Formula; System; Functional; Remark; Result
Mo(110), with half a layer of O in threefold hollows (2×1); "C atom (bonded to 3 H and C; one of 4 alike) of intact adsorbed SiH3(NiPr2), coverage 0.89 per nm²"; r2SCAN ΔSCF on r2SCAN+rVV10 geometries; "not checked against measurements; at best metastable, as a reacted form is lower; the hole is probably overscreened in this small cell"; "C 1s CLS (reference: C bonded to 3 H and C in SiH₃(NiPr₂) gas, adsorbate-free surface WF added) -0.71 eV; final-state contribution to the C 1s core-level shift relative to C bonded to 3 H and C in gas-phase SiH₃(NiPr₂) after adding the work function of the adsorbate-free surface -1.49 eV"
a-SiO₂ with OH coverage of 4.1 nm⁻²; "C atom (in a molecule with no bond to the surface; bonded to H, 2 C and Ru; one of 5 alike) of intact adsorbed RuCpEt(CO)2, surface coverage 0.69 nm⁻²"; r2SCAN ΔSCF on r2SCAN+rVV10 geometries; "not checked against measurements; one small patch, and a learned potential made the glass; the surface is metastable, as it has a lower form"; "core-level C 1s binding-energy shift (relative to C bonded to H, 2 C and Ru in gaseous RuCpEt(CO)2) -0.47 eV; initial-state part of the C 1s shift (relative to C bonded to H, 2 C and Ru in gaseous RuCpEt(CO)2) 0.18 eV; final-state (screening) part of the C 1s shift (relative to C bonded to H, 2 C and Ru in gaseous RuCpEt(CO)2) -0.65 eV"
hydroxyl-covered monoclinic HfO₂(1̄11) with OH densities of 2.3 nm⁻² (terminal) and 2.3 nm⁻² (bridging); "C atom (bonded to 3 H and C; one of 2 alike) of intact adsorbed tricarbonyl(2,3-dimethylbutadiene)ruthenium, surface coverage 0.76 nm⁻²"; PBEsol ΔSCF on r2SCAN+rVV10 geometries; not checked against measurements; core-level C 1s binding-energy shift (relative to C bonded to 3 H and C in gaseous Ru(dmbd)(CO)3) -0.70 eV
pristine α-Al₂O₃(0001); C atom (bonded to 2 H, O and C) of intact adsorbed EtOH, surface coverage 0.73 nm⁻²; HSE06 ΔSCF on r2SCAN+rVV10 geometries; not checked against measurements; core-level C 1s binding-energy shift (relative to C bonded to 2 H, O and C in gaseous EtOH) 0.28 eV
Ru(0001) with a quarter monolayer of atomic oxygen adsorbed at hcp hollows in a (2×2) arrangement; "C atom (in C6H5S; bonded to 2 C and S, and to Ru of the surface) of reacted PhSH (split into C6H5S (on O and Ru) and H (on Ru)), surface coverage 0.99 nm⁻²"; RPBE ΔSCF on r2SCAN+rVV10 geometries; "not checked against measurements; other products may be lower"; core-level C 1s binding-energy shift (relative to C bonded to 2 C and S in gaseous PhSH, after adding the adsorbate-free surface's work function) -1.76 eV
bare Si(100), with buckled dimers (p(2×2)); "C atom (in C4F6, which has no bond to the surface; bonded to F and 2 C; one of 2 alike) of reacted octafluorocyclobutane (split into C4F6 (with no bond to the surface) and 2 × F (on Si)), coverage 0.85 per nm²"; PBEsol ΔSCF on r2SCAN+rVV10 geometries; "not checked against measurements; other products may be lower; less sure, as electrons probably drifted into a level that the hole pulls down"; core-level C 1s binding-energy shift (relative to C bonded to 2 F and 2 C in gaseous C4F8) -3.55 eV
bare RuAl(110); C atom (bonded to 3 H and S) of intact adsorbed MeSH, coverage 1.00 per nm²; r2SCAN ΔSCF on r2SCAN+rVV10 geometries; "not checked against measurements; at best metastable, as a reacted form is lower"; "core-level C 1s binding-energy shift (relative to C bonded to 3 H and S in gaseous MeSH, after adding the adsorbate-free surface's work function) -1.84 eV; initial-state part of the C 1s shift (relative to C bonded to 3 H and S in gaseous MeSH, after adding the adsorbate-free surface's work function) 1.11 eV; final-state (screening) part of the C 1s shift (relative to C bonded to 3 H and S in gaseous MeSH, after adding the adsorbate-free surface's work function) -2.95 eV"
bare W(110); "C atom (bonded to 3 H and Si; one of 2 alike) of intact adsorbed SiMe2(NMe2)2, coverage 0.88 per nm²"; PBEsol ΔSCF on r2SCAN+rVV10 geometries; "not checked against measurements; at best metastable, as a reacted form is lower"; vacuum-referenced C 1s binding-energy shift (work function of the adsorbate-free surface added) vs. gas-phase SiMe2(NMe2)2 (C bonded to 3 H and Si) -0.11 eV